tetragonal Be₂Rh₂Eu (I4/mmm, #139) by PBE => density 7.73 g/cm³, energy above competing phases 36 meV/atom, cohesive energy 4.65 eV/atom, states at Fermi level 1.31 per eV per atom
monoclinic FeRbSe₂ (C2/c, #15) by r2SCAN+rVV10 => density 4.28 g/cm³, energy above competing phases -57 meV/atom, cohesive energy 3.72 eV/atom